Calculated properties

With r²SCAN, we obtain for tetragonal LaY<sub>2</sub>Ru<sub>2</sub> (P4/mbm, no. 127) a wavelength (dip in reflectance) of 440 nm and a reflectance (dip in reflectance) of 56 %.
With r²SCAN, we obtain for NbPtGa2 (P4/mmm) a wavelength (dip in reflectance) of 400 nm and a reflectance (dip in reflectance) of 45 %.
With r2SCAN+rVV10, we obtain for CaLa2HfAs4 (P2/m) a wavelength (dip in reflectance) of 460 nm and a reflectance (dip in reflectance) of 34 %.
With r²SCAN, we obtain for NbFe4Cu (F-43m) a wavelength (dip in reflectance) of 450 nm and a reflectance (dip in reflectance) of 51 %.
With r²SCAN, we obtain for AuZnSn2 (R3m) a wavelength (dip in reflectance) of 690 nm and a reflectance (dip in reflectance) of 71 %.
Calculations on SrPd2SnP (P4/nmm) with r²SCAN yield a wavelength (dip in reflectance) of 430 nm and a reflectance (dip in reflectance) of 18 %.
With r²SCAN, we obtain for hexagonal Ba<sub>2</sub>Mg<sub>6</sub>Ga<sub>3</sub> (P-62m, no. 189) a wavelength (dip in reflectance) of 550 nm and a reflectance (dip in reflectance) of 46 %.
With r²SCAN, we obtain for NbPdPt (Cmcm) a wavelength (dip in reflectance) of 460 nm and a reflectance (dip in reflectance) of 52 %.
With r²SCAN, we obtain for TbNi2Ge2 (I4/mmm) a wavelength (dip in reflectance) of 580 nm and a reflectance (dip in reflectance) of 36 %.
With r²SCAN, we obtain for tetragonal Na<sub>2</sub>MgCrH<sub>6</sub> (P4/mmm, no. 123) a wavelength (dip in reflectance) of 580 nm and a reflectance (dip in reflectance) of 5 %.
With r2SCAN+rVV10, we obtain for Sc4SnTe4 (C2/m) a wavelength (dip in reflectance) of 550 nm and a reflectance (dip in reflectance) of 37 %.
With r²SCAN, we obtain for tetragonal Mg<sub>4</sub>AuSn<sub>3</sub> (P4/mmm, no. 123) a wavelength (dip in reflectance) of 510 nm and a reflectance (dip in reflectance) of 73 %.
With r²SCAN, we obtain for ScFeRu2C (P4/mmm) a wavelength (dip in reflectance) of 460 nm and a reflectance (dip in reflectance) of 47 %.
With r²SCAN, we obtain for tetragonal Y<sub>2</sub>IrCu<sub>3</sub>Ga<sub>4</sub> (P-4m2, no. 115) a wavelength (dip in reflectance) of 490 nm and a reflectance (dip in reflectance) of 44 %.
With r²SCAN, we obtain for Sc6In2ON (Fm-3m) a wavelength (dip in reflectance) of 590 nm and a reflectance (dip in reflectance) of 44 %.
Calculations on BaNiRhZn (R3m) with r²SCAN yield a wavelength (dip in reflectance) of 560 nm and a reflectance (dip in reflectance) of 47 %.